Calculated properties

[HSE03] WSe2, sheet, on the lattice of WS2: calculated bandgap energy = 1.8 eV
[LDA (VWN)+SOC] Mo (space group No. 229): calculated bandgap energy = 0.0 eV [experiment: band gap = 0 eV (a metal, no gap)]
[HSE06] GeZr2O6 (space group No. 21), on the lattice of GeTi2O6: calculated bandgap energy = 6.0 eV
[revTPSS] Zn5S4Se (space group No. 160), -1% uniaxial strain along [0001]: calculated bandgap energy = 1.9 eV
[HSE06@PBE] Rb2TeO3 (space group No. 12), -2% biaxial strain in the (010) plane: calculated bandgap energy = 4.8 eV
[r2SCAN] MgCdZn2Te4 (space group No. 8), +2.25% biaxial strain in the (001) plane: calculated bandgap energy = 1.5 eV
[HSE06] SnO2 (space group No. 154): calculated bandgap energy = 3.4 eV [experiment: SnO2 (tetragonal): band gap = 3.6 eV (bulk value)]
[revTPSS] Cs2PbSnBr6 (space group No. 225), +0.8% uniaxial strain along [001]: calculated bandgap energy = 1.1 eV